Calculated properties

r²SCAN+rVV10 predicts that the rubidium thallium bromide RbTl3Br4 (Cmmm, no. 65) has an electric field gradient V_zz at Rb of 0.32 ×10²¹ V/m², an EFG asymmetry (Rb) of 0.86, a size of the Rb NMR quadrupolar coupling C_Q of 1.03 MHz and a highest-frequency Rb NQR line of 0.573 MHz.
r2SCAN meta-GGA predicts that the Li-Pd compound Li2Pd (P6/mmm, no. 191) has a Pd 4d partial density of states at the Fermi level per eV per Pd atom of 0.14.